Simulation summary

amorphous 3:2:1 indium-gallium-zinc oxide, O atom (bonded to 3 In and 1 Zn at 1.96 to 2.22 Å), quenched, defect-free, sample ID 5 by DFT (r2SCAN) (remark: such values missed their lab check; a learned potential made the glass) => oxygen-17 quadrupolar coupling C_Q 1.82 MHz, quadrupolar asymmetry 0.17
amorphous GaZnO_x (Ga/Zn = 1/1), O atom (neighbours Ga at 1.80 Å (which has 4 O), Ga at 1.84 Å (4 O), Zn at 2.30 Å (3 O); 3.47 Å from the defect) at an O vacancy holding one H (charge -1; as H on metal; the missing O was bonded to 1 Ga and 3 Zn; nearest metals Zn at 1.7 Å, Ga at 1.7 Å, Zn at 1.8 Å, Zn at 2.1 Å and Zn at 3.7 Å) by DFT (r2SCAN) (remark: such values missed their lab check; a learned potential made the glass; it may ionize in a larger cell; metals trap two of the electrons) => oxygen-17 quadrupolar coupling C_Q -5.02 MHz, quadrupolar asymmetry 0.81
amorphous Ga2O3, O atom (bonded to 4 Ga; to 3 Ga without the defect; 3.75 Å from the defect) at an O vacancy (charge +2; the missing O was bonded to 3 Ga; nearest metals Ga at 2.2 Å, Ga at 2.5 Å, Ga at 2.5 Å, Ga at 3.0 Å and Ga at 3.6 Å) by DFT (r2SCAN) (remark: such values missed their lab check; a learned potential made the glass) => oxygen-17 quadrupolar coupling C_Q 3.16 MHz, quadrupolar asymmetry 0.58
amorphous InGaO_x (In/Ga = 1/1), O atom (bonded to 3 In and 1 Ga; to 2 In and 1 Ga without the defect; 3.29 Å from the defect) at interstitial H (charge +1; as a hydroxyl; nearest metals Ga at 2.3 Å, Ga at 2.5 Å, In at 2.7 Å, In at 2.8 Å and Ga at 3.3 Å) by DFT (r2SCAN) (remark: such values missed their lab check; a learned potential made the glass; includes a lasting rearrangement of the glass) => oxygen-17 quadrupolar coupling C_Q 2.11 MHz, quadrupolar asymmetry 0.63
amorphous 2:3:1 indium-gallium-zinc oxide, O atom (bonded to 2 Ga and 1 Zn; 3.03 Å from the defect) at interstitial H (charge +1; as a hydroxyl; nearest metals Ga at 2.3 Å, Ga at 2.5 Å, Ga at 2.5 Å, Ga at 2.9 Å and Zn at 3.0 Å) by LAK on r²SCAN geometries (remark: such values missed their lab check; a learned potential made the glass; includes a lasting rearrangement of the glass) => oxygen-17 quadrupolar coupling C_Q 4.83 MHz
amorphous GaZnO_x (Ga/Zn = 2/1), O atom (bonded to 3 Ga and 1 Zn; to 2 Ga and 1 Zn without the defect; 2.86 Å from the defect) at interstitial H (charge -1; as a hydroxyl; nearest metals Ga at 2.4 Å, Zn at 2.5 Å, Ga at 2.7 Å, Zn at 2.8 Å and Ga at 2.9 Å) by DFT (r2SCAN) (remark: such values missed their lab check; a learned potential made the glass; metals trap two of the electrons; includes a lasting rearrangement of the glass) => oxygen-17 quadrupolar coupling C_Q -4.00 MHz, quadrupolar asymmetry 0.32
amorphous InGaO_x (In/Ga = 1/5), O atom (bonded to 2 In and 2 Ga; 3.21 Å from the defect) at an O vacancy (charge 0; the missing O was bonded to 1 In and 2 Ga; nearest metals Ga at 1.5 Å, In at 1.8 Å, Ga at 2.3 Å, Ga at 3.2 Å and Ga at 3.4 Å) by DFT (r2SCAN) (remark: such values missed their lab check; a learned potential made the glass) => oxygen-17 quadrupolar coupling C_Q -1.95 MHz, quadrupolar asymmetry 0.66
amorphous InGaO_x (In/Ga = 1/2), O atom (bonded to 3 In and 1 Ga; 2.60 Å from the defect) at an O vacancy holding one H (charge -1; as H on metal; the missing O was bonded to 1 In and 2 Ga; nearest metals Ga at 1.8 Å, In at 2.1 Å, Ga at 2.4 Å, In at 3.0 Å and Ga at 3.6 Å) by LAK on r²SCAN geometries (remark: such values missed their lab check; a learned potential made the glass; it may ionize in a larger cell; metals trap two of the electrons, and in HSE06 such forms are almost never as stable as charge +1) => oxygen-17 quadrupolar coupling C_Q 2.76 MHz
amorphous GaZnO_x (Ga/Zn = 1/2), O atom (bonded to 3 Ga; 2.55 Å from the defect) at interstitial H (charge -1; as H on metal; nearest metals Zn at 1.7 Å, Ga at 1.7 Å, Ga at 2.7 Å, Zn at 2.8 Å and Zn at 3.1 Å) by LAK on r²SCAN geometries (remark: such values missed their lab check; a learned potential made the glass; usually not the lowest form at this charge) => oxygen-17 quadrupolar coupling C_Q 5.03 MHz
amorphous In-Ga-Zn oxide (In:Ga:Zn = 2:1:3), O atom (bonded to 1 Ga and 2 Zn; 2.79 Å from the defect) at an O vacancy with two H 3.6 and 3.9 Å away (charge +2; as one H on metal and a hydroxyl; the missing O was bonded to 1 In and 3 Zn; the metals nearest to the vacant site are Zn at 1.7 Å, Zn at 2.2 Å, Zn at 2.2 Å, In at 2.5 Å and Zn at 3.0 Å) by LAK on r²SCAN geometries (remark: such values missed their lab check; a learned potential made the glass) => oxygen-17 quadrupolar coupling C_Q -3.53 MHz
amorphous 1:4:1 indium-gallium-zinc oxide, O atom (bonded to 3 Ga and 1 Zn; to 3 Ga without the defect; 3.04 Å from the defect) at interstitial H (charge -1; as H on metal; nearest metals Ga at 1.5 Å, Ga at 2.6 Å, Ga at 2.6 Å, In at 2.9 Å and Zn at 3.2 Å) by LAK on r²SCAN geometries (remark: such values missed their lab check; a learned potential made the glass; usually not the lowest form at this charge; includes a lasting rearrangement of the glass) => oxygen-17 quadrupolar coupling C_Q 4.26 MHz
amorphous In-Ga-Zn oxide (In:Ga:Zn = 3:1:1), O atom (bonded to 2 In and 1 Zn; 3.88 Å from the defect) at an O vacancy (charge +2; the missing O was bonded to 3 In and 1 Zn; nearest metals In at 2.2 Å, In at 2.4 Å, Zn at 2.7 Å, In at 2.7 Å and Zn at 2.9 Å) by DFT (r2SCAN) (remark: such values missed their lab check; a learned potential made the glass) => oxygen-17 quadrupolar coupling C_Q 6.05 MHz, quadrupolar asymmetry 0.08
amorphous In-Ga-Zn oxide (In:Ga:Zn = 1:3:6), O atom (bonded to 1 In, 1 Ga and 2 Zn; 3.90 Å from the defect) at interstitial H (charge +1; as a hydroxyl; nearest metals Zn at 2.5 Å, Zn at 2.5 Å, Zn at 2.6 Å, Ga at 3.1 Å and In at 3.6 Å) by LAK on r²SCAN geometries (remark: such values missed their lab check; a learned potential made the glass; includes a lasting rearrangement of the glass) => oxygen-17 quadrupolar coupling C_Q 2.30 MHz
amorphous GaZnO_x (Ga/Zn = 5/1), O atom (neighbours Ga at 1.78 Å (which has 4 O), Ga at 1.83 Å (6 O); 3.28 Å from the defect) at an O vacancy holding one H (charge +1; as H on metal; the missing O was bonded to 3 Ga; nearest metals Ga at 1.6 Å, Ga at 1.9 Å, Ga at 3.0 Å, Ga at 3.2 Å and Ga at 3.6 Å) by DFT (r2SCAN) (remark: such values missed their lab check; a learned potential made the glass; includes a lasting rearrangement of the glass; the sign means little, as η is near 1) => oxygen-17 quadrupolar coupling C_Q -4.25 MHz, quadrupolar asymmetry 0.95
amorphous In-Ga-Zn oxide (In:Ga:Zn = 1:1:4), O atom (bonded to 4 Zn; 3.29 Å from the defect) at interstitial H (charge -1; as a hydroxyl; nearest metals Zn at 2.5 Å, Zn at 2.5 Å, Zn at 2.5 Å, Zn at 2.8 Å and Ga at 3.2 Å) by HSE06 on r²SCAN geometries (remark: such values missed their lab check; a learned potential made the glass; it may ionize in a larger cell; metals trap two of the electrons, and in HSE06 such forms are almost never as stable as charge +1) => oxygen-17 quadrupolar coupling C_Q -1.57 MHz
amorphous In-Zn oxide (In:Zn = 5:1), O atom (bonded to 3 In; 3.97 Å from the defect) at an O vacancy (charge +2; the missing O was bonded to 3 In and 1 Zn; nearest metals Zn at 1.3 Å, In at 2.3 Å, In at 2.4 Å, In at 2.9 Å and Zn at 3.2 Å) by LAK on r²SCAN geometries (remark: such values missed their lab check; a learned potential made the glass; includes a lasting rearrangement of the glass) => oxygen-17 quadrupolar coupling C_Q 4.61 MHz
amorphous In-Zn oxide (In:Zn = 1:5), O atom (bonded to 4 Zn; 1.80 Å from the defect) at interstitial H (charge -1; as a hydroxyl; nearest metals Zn at 2.5 Å, Zn at 2.5 Å, Zn at 2.6 Å, Zn at 2.7 Å and In at 2.9 Å) by DFT (r2SCAN) (remark: such values missed their lab check; a learned potential made the glass; it may ionize in a larger cell; metals trap two of the electrons, and in HSE06 such forms are almost never as stable as charge +1; includes a lasting rearrangement of the glass) => oxygen-17 quadrupolar coupling C_Q -2.22 MHz, quadrupolar asymmetry 0.42
amorphous InGaO_x (In/Ga = 3/1), O atom (bonded to 3 In at 2.05 to 2.15 Å), quenched, defect-free, sample ID 7 by HSE06 on r²SCAN geometries (remark: such values missed their lab check; a learned potential made the glass) => oxygen-17 quadrupolar coupling C_Q 4.62 MHz
amorphous In$_{2}$O$_{3}$ (a-In$_{2}$O$_{3}$), O atom (bonded to 4 In; to 3 In without the defect; 2.48 Å from the defect) at interstitial H (charge -1; as H on metal; nearest metals In at 1.8 Å, In at 2.0 Å, In at 2.9 Å, In at 3.1 Å and In at 3.1 Å) by HSE06 on r²SCAN geometries (remark: such values missed their lab check; a learned potential made the glass; usually not the lowest form at this charge; includes a lasting rearrangement of the glass) => oxygen-17 quadrupolar coupling C_Q -2.01 MHz
amorphous InGaO_x (In/Ga = 2/1), O atom (bonded to 3 In at 2.03 to 2.11 Å) (the lower in coupling of 2 such), quenched, defect-free, sample ID 7 by HSE06 on r²SCAN geometries (remark: such values missed their lab check; a learned potential made the glass) => oxygen-17 quadrupolar coupling C_Q 4.52 MHz
amorphous In-Ga-Zn oxide (In:Ga:Zn = 2:1:2), O atom (bonded to 2 In and 1 Ga; 3.90 Å from the defect) at interstitial H (charge -1; as a hydroxyl; nearest metals Zn at 2.4 Å, In at 2.5 Å, Zn at 2.7 Å, In at 2.9 Å and In at 3.0 Å) by LAK on r²SCAN geometries (remark: such values missed their lab check; a learned potential made the glass; it may ionize in a larger cell; metals trap two of the electrons, and in HSE06 such forms are almost never as stable as charge +1) => oxygen-17 quadrupolar coupling C_Q 4.96 MHz
amorphous 1:2:1 indium-gallium-zinc oxide, O atom (bonded to 2 Ga and 1 Zn at 1.87 to 1.96 Å), quenched, defect-free, sample ID 7 by HSE06 on r²SCAN geometries (remark: such values missed their lab check; a learned potential made the glass; the sign means little, as η is near 1) => oxygen-17 quadrupolar coupling C_Q 5.34 MHz
amorphous InZnO_x (In/Zn = 2/1), O atom (bonded to 1 In and 3 Zn at 1.94 to 2.20 Å), quenched, defect-free, sample ID 7 by HSE06 on r²SCAN geometries (remark: such values missed their lab check; a learned potential made the glass) => oxygen-17 quadrupolar coupling C_Q 3.92 MHz
amorphous InZnO_x (In/Zn = 1/2), O atom (of a hydroxyl; neighbours In at 2.18 Å (which has 6 O), In at 2.19 Å (6 O); H at 0.967 Å; 0.97 Å from the defect) at an O vacancy holding two H (charge +2; as one H on metal and a hydroxyl; the missing O was bonded to 2 In and 2 Zn; nearest metals Zn at 1.9 Å, In at 2.4 Å, Zn at 2.7 Å, In at 2.7 Å and Zn at 3.1 Å) by DFT (r2SCAN) (remark: such values missed their lab check; a learned potential made the glass) => oxygen-17 quadrupolar coupling C_Q -6.52 MHz, quadrupolar asymmetry 0.66
amorphous 4:1:1 indium-gallium-zinc oxide, O atom (bonded to 1 In, 2 Ga and 1 Zn; 3.97 Å from the defect) at interstitial H (charge +1; as a hydroxyl; nearest metals In at 2.5 Å, Zn at 2.5 Å, In at 2.6 Å, In at 2.8 Å and In at 3.0 Å) by LAK on r²SCAN geometries (remark: such values missed their lab check; a learned potential made the glass) => oxygen-17 quadrupolar coupling C_Q -2.63 MHz